{"compound": "Cu₂O(100) with bridging OH at an areal density of 5.6/nm², standing in for copper's native oxide", "system": "reaction Mo(NMe2)4 → Mo(NMe2)3* + NMe2* (with further changes of bonds; Mo(NMe2)4 = tetrakis(dimethylamido)molybdenum), surface cell area 1.43 nm²", "method": "rev-vdW-DF2//r²SCAN+rVV10", "remark": "not checked against measurements; other bonds change too", "reaction energy (from the separated reactants to the adsorbed products) [eV]": -1.28}
{"compound": "the reaction CH2N* → HCN* + H* on Ir(111)", "method": "RPBE//rev-vdW-DF2", "remark": "not checked against measurements", "reaction energy (each species adsorbed separately) [eV]": 0.27}
{"compound": "CHNH(ads) → CNH(ads) + H(ads) on RhAl(110) with mixed Al/Rh termination", "method": "RPBE//rev-vdW-DF2", "remark": "not checked against measurements", "reaction energy (each species adsorbed separately) [eV]": -0.14}
{"compound": "surface reaction Co(acac)2(ads) + O(ads) → Co(CH₃C(O)CHC(CH₂)O)(acac)(ads) + OH(ads) on Co(0001)", "system": "acac: acetylacetonate", "method": "r²SCAN+rVV10//rev-vdW-DF2", "remark": "this method puts whole depositions too far uphill; its magnetic state may differ from rev-vdW-DF2's", "reaction energy (each species adsorbed separately) [eV]": -0.24}
{"compound": "bare TiN(100)", "system": "reaction SiMe3(NEt2) → C7H18NSi* + H* (by C-H scission, on the surface's metal atoms; SiMe3(NEt2) = (diethylamino)trimethylsilane), 1.16 nm² cell", "method": "rev-vdW-DF2//r²SCAN+rVV10", "remark": "not checked against measurements", "reaction energy (from the separated reactants to the adsorbed products, with the surface annealed) [eV]": 0.18}
{"compound": "a-SiO₂ (4.1 OH/nm²)", "system": "reaction [C5H9O2]* + Hf(NMe2)4 → NMe2* + [C5H9O2]Hf(NMe2)3 (Hf(NMe2)4 = tetrakis(dimethylamido)hafnium) at a full inhibitor layer of pivalic acid (bound by tBuCOOH + OH* → C5H9O2* + H2O; 2.8 per nm²), surface cell area 1.45 nm²", "method": "r²SCAN+rVV10", "remark": "not checked against measurements; one patch of a glass that a learned potential made; the slab has a lower form", "reaction energy (from the separated reactants to the adsorbed products) [eV]": -1.47, "reaction energy (from the separated reactants to the separated products) [eV]": -0.23}
{"compound": "elementary step Mo(NH₂)Cl₂* → Mo(NH₂)Cl* + Cl* on β-Mo₂N(001) (Mo/N termination)", "method": "r²SCAN+rVV10//rev-vdW-DF2", "remark": "this method puts whole depositions too far uphill; the program warned about an electronic state", "reaction energy (each species adsorbed separately) [eV]": -0.18}
{"compound": "dissociation of adsorbed AlH₂ into adsorbed AlH and H on Ru(0001)", "method": "RPBE//rev-vdW-DF2", "remark": "this method puts whole depositions too far uphill", "reaction energy (each species adsorbed separately) [eV]": 0.04}
{"compound": "TiSi₂(131) surface step SiH₂I(ad) → SiH₂(ad) + I(ad) (Strukturbericht C54, Si/Ti-terminated, cell edges a < b < c)", "method": "rev-vdW-DF2", "remark": "not checked against measurements", "reaction energy (each species adsorbed separately) [eV]": -0.71}
{"compound": "dissociation of adsorbed MoO(CH₃)Cl into adsorbed Mo(CH₃)Cl and O on Mo(110)", "method": "RPBE//rev-vdW-DF2", "remark": "this method puts whole depositions too far uphill", "reaction energy (each species adsorbed separately) [eV]": -0.94}
{"compound": "reaction PtCl₂(CO)₂* → PtCl₂(CO)* + CO* on Si-terminated PtSi(011) (axes b < a < c)", "method": "optB88-vdW//rev-vdW-DF2", "remark": "this method puts whole depositions too far uphill; a pose with a barely broken bond is lower", "reaction energy (each species adsorbed separately) [eV]": -0.46}
{"compound": "decomposition of surface-bound SiCl₂OCH₃ to surface-bound CH₃O and SiCl₂ on silicon-terminated NbSi₂(101̄2)", "method": "r²SCAN+rVV10//rev-vdW-DF2", "remark": "not checked against measurements", "reaction energy (each species adsorbed separately) [eV]": 0.17}
{"compound": "H elimination from adsorbed cyclo[CH₂CH₂CH₂CH₂CH₂CH] to adsorbed cyclo[CH₂CH₂CH₂CH₂CHCH] plus adsorbed H on the Al-terminated RuAl(100) surface", "method": "r²SCAN+rVV10//rev-vdW-DF2", "remark": "not checked against measurements", "reaction energy (each species adsorbed separately) [eV]": 0.80}
{"compound": "dissociation of adsorbed CH₃OH into adsorbed CH₂OH and an adsorbed H atom on Ni-terminated δ-Ni₂Si(100) (axes b < a < c)", "method": "rev-vdW-DF2", "remark": "not checked against measurements", "reaction energy (each species adsorbed separately) [eV]": 0.45}
{"compound": "decomposition of surface-bound Si₃H₈ to surface-bound SiH₃SiH₂ and SiH₃ on silicon-terminated NiSi₂(111)", "method": "r²SCAN+rVV10//rev-vdW-DF2", "remark": "not checked against measurements", "reaction energy (each species adsorbed separately) [eV]": -1.22}
{"compound": "splitting of W(CO)₂* into co-products W(CO)* and CO* on the (110) face of tungsten", "method": "optB88-vdW//rev-vdW-DF2", "remark": "this method puts whole depositions too far uphill", "reaction energy (each species adsorbed separately) [eV]": 0.79}